DFT results

Q: What does HSE06 ΔSCF give for the mean line of the regular Ge atoms inside the amorphous GeO2 in a stack of GeO₂/Ge(001) structure after nitridation (remark: one small model of the interface; includes this model's interface dipole)?
A: The difference of the Ge 2p binding energy from that of gaseous GeH4 (the solid's counted from the valence band maximum of Ge, and the gas's from the vacuum level) is -5.17 eV.

Task: estimate the HSE06 ΔSCF result for the mean line of the regular Ge atoms inside the Si0.75Ge0.25 in a stack of SiO₂/Si₀.₇₅Ge₀.₂₅(001) with the substrate at its relaxed lattice constant (remark: one small model of the interface; the alloy is an ordered stand-in).
Answer: E_B(Ge 2p, solid, from Si₀.₇₅Ge₀.₂₅ VBM) − E_B(Ge 2p, GeH₄ gas, from E_vac) -7.95 eV

Q: What does HSE06 ΔSCF give for the mean line of the regular Ge atoms inside the Ge in a stack of HfO2 on Ge(001) (remark: one small model of the interface)?
A: The difference of the Ge 2p binding energy from that of gaseous GeH4 (the solid's counted from the valence band maximum of Ge, and the gas's from the vacuum level) is -7.51 eV.

Q: What does PBEsol ΔSCF on HSE06 geometries give for the mean line of the regular Ge atoms inside the Ge in a stack of Al₂O₃-on-germanium system with (001) substrate orientation (remark: one small model of the interface)?
A: The difference of the Ge 2p binding energy from that of gaseous GeH4 (the solid's counted from the valence band maximum of Ge, and the gas's from the vacuum level) is -7.23 eV.

Task: estimate the PBEsol ΔSCF on HSE06 geometries result for the mean line of the regular Ge atoms inside the Ge in a stack of SiO₂-on-germanium system with (001) substrate orientation (remark: one small model of the interface).
Answer: difference of the Ge 2p binding energy from that of gaseous GeH4 (the solid's counted from the valence band maximum of Ge, and the gas's from the vacuum level) -7.21 eV